Computed values

Crystal; Symmetry; Theory; Result
Rh2SnAs; P21/c; r2SCAN; "minimum Rh–As interatomic distance 2.43 Å; minimum Rh–Sn interatomic distance 2.62 Å"
Cd2GeS4; I-42m; r²SCAN+rVV10; "minimum Ge–S interatomic distance 2.22 Å; minimum Cd–S interatomic distance 2.53 Å"
Sn3PoS8; R-3m; r²SCAN+rVV10; "minimum Sn–S interatomic distance 2.58 Å; minimum Po–S interatomic distance 2.71 Å"
Tl3Zn2VF9; P-3m1; r²SCAN+U; "minimum Zn–F interatomic distance 2.05 Å; minimum V–F interatomic distance 2.11 Å; minimum Tl–F interatomic distance 2.92 Å"
NiRh3In4; I4/mmm; r2SCAN; "minimum Ni–In interatomic distance 2.75 Å; minimum Rh–In interatomic distance 2.75 Å"
La3Co2Si3; P21/m; r2SCAN; "minimum Co–Si interatomic distance 2.30 Å; minimum La–Co interatomic distance 2.89 Å; minimum La–Si interatomic distance 2.95 Å"
oxygen difluoride (OF2); Pnma; r²SCAN+rVV10; minimum O–F interatomic distance 1.40 Å
Ta2CoAs; P21/m; r2SCAN; "minimum Co–As interatomic distance 2.34 Å; minimum Ta–Co interatomic distance 2.51 Å"